With HSE06, we obtain for a C$_{i}$ center in monoclinic hafnium dioxide in P2$_{1}$/c (overall spin moment 0 μB when the defect charge is +2, 1 μB when it is +1) (remark: such values missed their lab check) a PL band width W(0 K) for electron capture by the +2 state of 0.52 eV.

With HISS, we obtain for a Nb$_{Si}$ center in beta-trisilicon tetranitride in P6$_{3}$/m (spin magnetic moments of 0 and 1 μB in charge states -3 and -4, respectively, metastable in charge state -3) (remark: one charge is never the lowest (negative U); an unsure charge correction; such values missed their lab check) a PL band width W(0 K) for hole capture by the -4 state of 0.54 eV.

With HISS, we obtain for the (H$_{i}$ + Li$_{Ga}$) complex in wurtzite gallium mononitride in P6$_{3}$mc (overall spin moment 1 μB when the defect charge is 0, 0 μB when it is -1) (remark: such values missed their lab check) a PL band width W(0 K) for electron capture by the 0 state of 0.48 eV.

Calculations on Fe on Si's site in alpha-quartz SiO2 in P3221 (net spin 3 μB at charge +1 and 4 μB at charge 0) with HISS (remark: such values missed their lab check) yield a PL band width W(0 K) for electron capture by the +1 state of 0.66 eV.

With DD-r2SCAN, we obtain for the (V$_{Si}$ + As$_{Si}$) complex in c-elemental silicon (overall spin moment 1 μB when the defect charge is 0, 0 μB when it is -1) (remark: the spin is unsure; a lower electronic state was found; such values missed their lab check) a PL band width W(0 K) for hole capture by the -1 state of 0.08 eV.

Calculations on a Co$_{Ga}$ center in indium gallium zinc oxide in P2/m (ordered cation arrangement, net magnetization 4 μB (q = 0), 3 μB (q = -1)) with HSE06 (remark: such values missed their lab check) yield a PL band width W(0 K) for hole capture by the -1 state of 0.49 eV.

Calculations on an Ir$_{Al}$ center in α-aluminium oxide in R$\bar{3}$c (overall spin moment 2 μB when the defect charge is +2, 1 μB when it is +1) with DD-r2SCAN (remark: such values missed their lab check) yield a PL band width W(0 K) for electron capture by the +2 state of 0.73 eV and a PL band width W(0 K) for hole capture by the +1 state of 0.68 eV.

Calculations on Y on Al's site next to a vacancy of Al in wurtzite AlN in P63mc (net spin 2 μB at charge +1 and 3 μB at charge 0, in a metastable form at charge +1) with HSE06 (remark: the same atoms are lower as another defect; may be a broken-symmetry spin state; the spin is unsure; such values missed their lab check) yield a PL band width W(0 K) for electron capture by the +1 state of 0.39 eV.

With DD-r2SCAN, we obtain for a Mo$_{i}$ center in 4H-carborundum in P6$_{3}$mc (overall spin moment 3 μB when the defect charge is +3, 2 μB when it is +2) (remark: the spin is unsure; such values missed their lab check) a PL band width W(0 K) for electron capture by the +3 state of 0.36 eV.

Calculations on a Te$_{O}$ center in monoclinic gallia (O site surrounded by 3 Ga atoms averaging 1.91 Å away, m$_{tot}$(q = +3) = 1 μB, m$_{tot}$(q = +2) = 0 μB) with DD-r2SCAN (remark: one charge is never the lowest (negative U); the host also self-traps holes; such values missed their lab check) yield a PL band width W(0 K) for hole capture by the +2 state of 0.46 eV.

With HSE06, we obtain for a Te$_{O}$ center in m-zirconium oxide (O site with 3 Zr ligands, mean bond length 2.09 Å, net spin moment 0 μB when the charge is +2 and 1 μB when it is +1, metastable geometry at charge +1) (remark: it has rearranged away from the named sites; one charge is never the lowest (negative U); the host also self-traps holes; such values missed their lab check) a PL band width W(0 K) for hole capture by the +1 state of 0.51 eV.

With r²SCAN, we obtain for a Pt$_{Ga}$ center in zinc-blende gallium monoarsenide (overall spin moment 2 μB when the defect charge is +1, 3 μB when it is 0) (remark: the spin is unsure; such values missed their lab check) a PL band width W(0 K) for electron capture by the +1 state of 0.09 eV.

Calculations on a V$_{B}$ center in cubic boron monoarsenide (overall spin moment 1 μB when the defect charge is -2, 0 μB when it is -3) with r²SCAN (remark: such values missed their lab check) yield a PL band width W(0 K) for hole capture by the -3 state of 0.10 eV.

Calculations on a Rh$_{Si}$ center in zinc-blende Si$_{0.5}$Ge$_{0.5}$ (atomically ordered alloy, net magnetization 1 μB/cell (q = 0), 0 μB/cell (q = -1)) with HISS (remark: the same atoms are lower as another defect; such values missed their lab check) yield a PL band width W(0 K) for electron capture by the 0 state of 0.11 eV and a PL band width W(0 K) for hole capture by the -1 state of 0.12 eV.

Calculations on a Bi$_{In}$ center in bixbyite indium sesquioxide in Ia$\bar{3}$ (In site surrounded by 6 O atoms averaging 2.19 Å away, m$_{tot}$(q = +1) = 1 μB, m$_{tot}$(q = 0) = 0 μB) with HSE06 (remark: the host also self-traps holes; such values missed their lab check) yield a PL band width W(0 K) for hole capture by the 0 state of 0.47 eV.

With DD-r2SCAN, we obtain for the (V$_{Ge}$ + Ga$_{Ge}$) complex in diamond-cubic germanium in Fd$\bar{3}$m (overall spin moment 0 μB when the defect charge is -1, 1 μB when it is -2) (remark: the spin is unsure; depends on the cell's size; such values missed their lab check) a PL band width W(0 K) for electron capture by the -1 state of 0.04 eV and a PL band width W(0 K) for hole capture by the -2 state of 0.03 eV.